DFT results

Hf6Ag2Hg4N3 in C2/m was studied in r2SCAN meta-GGA, where its density equals 13.67 g/cm³, its energy above competing phases equals 52 meV/atom, its cohesive energy equals 4.82 eV/atom and its states at Fermi level equals 0.27 per eV per atom. GdMgBO₄ in No. 14 was studied in r2SCAN meta-GGA, where its volume equals 11 Å³/atom. CaIn₂O₄ in No. 227 was studied in r2SCAN meta-GGA, where its depth of the self-trapped hole's level equals 1.17 eV and its hole self-trapping energy equals 0.28 eV. Within r2SCAN meta-GGA, BaTi₁₅C₁₂O₆ in No. 162 is found to have a volume of 11 Å³/atom.